First-principles data

Calculations on Al1 O7 Sb1 Sr3 (space group I4mm) with DFT (r2SCAN) yield a hole mass (in the ab plane) of 0.93 m_e.